Pt5Cu2Ga (Pbam) by r²SCAN -> bare intraband plasma frequency ħω_p 4.14 eV, lowest principal unscreened plasma frequency 3.42 eV, energy of the lowest plasmon mode 21.50 eV, Q_LSP (−ε′/ε″) at 633 nm 0.62, opaque-surface solar absorptance α_sol 30 %, visible light transmission (VLT) through a 10 nm film 22 %